RPBE//rev-vdW-DF2 predicts that the reaction Al(CH3)3* → Al(CH3)2* + CH3* on Al-terminated RuAl(100) precovered with 6.5 CH3 per nm² (in-plane cell area 1.07 nm²) (remark: the layer rearranges into a higher form than its reference, and a lower one may exist; only an estimate, as no saddle converged; the reactant is unbound in this method, so this means little) has an intrinsic activation energy of the surface step, from the adsorbed reactant of 2.11 eV. rev-vdW-DF2 gives an adsorbed CH<sub>3</sub> layer on Si-terminated h-MoSi<sub>2</sub>(10-11) (in-plane cell area 1.07 nm²) (remark: not checked against measurements; lies above a mixture of thinner and denser layers in rev-vdW-DF2) a ΔE<sub>ads</sub> per adsorbate (mean, 7.5 nm^-2, negative = exothermic) of -2.22 eV. r2SCAN+rVV10 predicts that the reaction O-TaCl4* + GeH4 → O-TaHCl3* + GeH3Cl (ligand swap with a co-reactant; following O-H* + TaCl5 → O-TaCl4* + HCl; the grafted Ta is bonded to one O and one OH of the surface) on α-cristobalite SiO2(101) with 4.9 single silanols per nm² (1.63 nm² cell) has a ΔZPE‡ (transition state minus adsorbed state) of 0.01 eV, a zero-point energy correction to the transition-state energy relative to the separated reactants of 0.03 eV, a ΔE<sub>ZPE</sub> of adsorption, prior to reaction of 0.03 eV and a ZPE correction to the reaction energy, separated reactants → separated products of 0.00 eV. a collision-limit estimate on PBE0-D3(BJ) predicts that the gas-phase reaction W(NtBu)2Cl2 → W(NtBu)2Cl + Cl (remark: not checked against measurements) has an upper-bound log10 k(p→∞) at 200 °C, with k in s⁻¹ of -30.9, an upper-bound log10 k(p→∞) at 300 °C, with k in s⁻¹ of -22.3 and an upper-bound log10 k(p→∞) at 400 °C, with k in s⁻¹ of -16.4. rev-vdW-DF2 predicts that the reaction TiCpCl2* → TiCpCl* + Cl* on Al-terminated γ-TiAl(110) (remark: this method puts whole depositions too far uphill) has a reaction energy for separately adsorbed reactants and products of 0.20 eV. r²SCAN predicts that Ir (space group Fm-3m) (uniaxial tension along [111] superimposed on a constant hydrostatic pressure of 8 GPa, other stress components relaxed, stress and strain relative to the hydrostatic state) (remark: not checked against measurements; approximate; only a few wavevectors were tested) has a true stress at the onset of the first instability (soft phonon mode) of 42.3 GPa and a critical engineering tensile strain ε<sub>c</sub> for the first lattice instability of 7.9 %. r²SCAN predicts that Si3Ge (P-4m2) with Sb on 0.694% of the Si sites (2.5×10²⁰ cm⁻³) (ordered alloy, periodic array of neutral dopants, site beside 2 Si and 2 Ge, at the undoped r2SCAN lattice, site symmetry mm2, no spin-orbit coupling) (remark: not checked against measurements; another form is close in energy, and other methods may prefer it) has an energy of the conduction valley at 0.33 of the way from Γ to Z relative to the band edge (undoped host) of 0.189 eV and a change on doping in the energy of the conduction valley at 0.33 of the way from Γ to Z relative to the band edge of 0.000 eV. ωB97M-V/SMD//B3LYP-D4 predicts that the breaking of the Ge-Si bond in a cluster model of SiGe, GeHF<sub>2</sub>-SiH<sub>3</sub>, on reaction with HF<sub>2</sub>⁻ in the aqueous phase (microsolvated by 3 extra waters, 1 mol/L etchant, associative route) (remark: this method missed its lab check) has a relative Gibbs energy of the pre-reactive complex (25 °C, separated reactants as zero) of 20.2 kJ/mol, a Gibbs energy change from the separated reactants to the first intermediate (adduct) at 25 °C of 8.1 kJ/mol, a Gibbs free energy of TS2 (Ge–F bond formation and 2 H transfers) relative to the separated reactants at 25 °C of 74.4 kJ/mol, a relative Gibbs energy of the adduct INT2 (25 °C, separated reactants as zero) of 57.6 kJ/mol, a G<sub>rel</sub> of the 3rd TS (Ge–Si bond scission with H transfer, T = 25 °C, zero at isolated reactants) of 148.2 kJ/mol and a G<sub>rel</sub> of the product complex (25 °C, reference: infinitely separated reactants) of -22.0 kJ/mol. r²SCAN gives Ru at the Σ3 symmetric tilt boundary with (112) boundary plane and [1-10] tilt axis in fcc Cu (one segregated atom for every 0.63 nm² of boundary) (remark: this method missed its lab check) an E<sub>seg</sub> at the most favorable segregation site, relative to a substitutional site in bulk Cu (negative if bound) of -0.08 eV. HSE06-D3(BJ)//r2SCAN+rVV10 predicts that the reaction O-[C5H13O2Si]* + Hf(NEtMe)4 → O-Hf(NEtMe)3* + [C5H13O2Si]NEtMe* (Hf(NEtMe)4 = tetrakis(ethylmethylamido)hafnium) at a full inhibitor layer of trimethoxy(propyl)silane (bound by Si(nPr)(OMe)3 + H* → SiC5H13O2* + CH4O; 2.5 per nm²), less one molecule per cell, on amorphous HfO2 with 6.7 OH per nm² (1.19 nm² cell) (remark: not checked against measurements; one patch of a glass that a learned potential made; other bonds change too) has an E(adsorbed products) − E(separated reactants) of -0.29 eV. HSE06 ΔSCF on r2SCAN geometries predicts that the complex formed by Ge on a lattice site and a H interstitial in Si (charge +1, atom: Ge with 1 H at 1.66 Å and 3 Si at 2.38 Å, part of the defect) (remark: such values missed their lab check; one k-point can split like atoms by about 0.3 eV) has a Ge 2p XPS chemical shift vs. Ge on the Si site (q = 0) of 1.10 eV. r2SCAN+rVV10 predicts that NH<sub>3</sub>/β-Si<sub>3</sub>N<sub>4</sub>(0001) with 6.0 F nm⁻² and 6.0 NH nm⁻² (intact molecule, surface coverage 0.67 nm^-2) has a net atoms-in-molecules (Bader) charge on the adsorbate of 0.03 e and a vacuum energy level shift on adsorption of -0.31 eV.